{"compound": "LaAgIn2", "space_group": "Cmcm", "method": "r2SCAN", "shear modulus [GPa]": 31.2, "E [GPa]": 80.6, "Poisson's ratio": 0.29, "density ρ [g/cm3]": 7.86, "bulk modulus B [GPa]": 64.4, "universal anisotropy index A^U": 0.70}
{"compound": "LaRh2Ge2", "space_group": "P4/nmm", "method": "r2SCAN", "shear modulus [GPa]": 49.1, "E [GPa]": 132, "Poisson's ratio": 0.34, "density ρ [g/cm3]": 8.75, "bulk modulus B [GPa]": 140, "universal anisotropy index A^U": 0.13}
{"compound": "Mn2Ni3Rh3", "space_group": "Pmmm", "method": "r2SCAN", "shear modulus [GPa]": 94.5, "E [GPa]": 244, "Poisson's ratio": 0.29, "density ρ [g/cm3]": 9.82, "bulk modulus B [GPa]": 195, "universal anisotropy index A^U": 0.94}
{"compound": "V5Rh6Ga", "space_group": "Immm", "method": "r2SCAN", "shear modulus [GPa]": 110, "E [GPa]": 284, "Poisson's ratio": 0.29, "density ρ [g/cm3]": 9.62, "bulk modulus B [GPa]": 227, "universal anisotropy index A^U": 0.51}